With transition-state theory on r²SCAN+rVV10, we obtain for the reaction N-Ta(NtBu)(NEt2)2* + N2H4 → N-Ta(NtBu)(NEt2)(NHNH2)* + HNEt2 (co-reactant's ligand exchange; following N-H* + Ta(NtBu)(NEt2)3 → N-Ta(NtBu)(NEt2)2* + HNEt2; the grafted Ta is bonded to one NH of the surface) on β-Si3N4(0001) with 6.0 NH2 and 6.0 NH per nm² (1.50 nm² cell) (remark: this method missed its lab check on barriers; a higher saddle may lie on the way) a log10 surface reaction rate constant (s⁻¹, from the adsorbed state, 300 °C) of 4.0 and a log10 surface reaction rate constant (s⁻¹, from the adsorbed state, 400 °C) of 5.1.